Calculated properties

VSn2S4Se2 (space group C2/m)
functional: rVV10
mean atomic volume: 23.2 Å³/atom